Simulation summary

- Ta substituting for Co at the coincidence interface of Si-terminated CoSi2(111) with Ta-terminated WC-type TaN(0001), one solute atom per 0.86 nm², matched at 7:12 surface cells, rotated by 10.9°, TaN strained by -2.2% and -2.2%: r2SCAN (remark: not checked against measurements; an idealized interface, with no sites tried inside the TaN; the conductor would break within itself first) free-surface segregation energy from its most stable form, off the lattice sites beside an empty Co site, in bulk CoSi2 (negative if bound) (solute on the CoSi2 fracture surface) -0.88 eV